First-principles data

MgB12C2 (Imma); DFT-HSE06; theoretical minimum direct band gap: 3.11 eV